Computed values

According to r²SCAN, Hf2RhCu3 (space group P4mm) (at 16 GPa) has a lowest optical phonon frequency at Γ (imaginary shown as negative) of 87.53 cm^-1. According to HISS, Sr2CuZn (space group R3m, no. 160) has a calculated bandgap energy of 0.00 eV.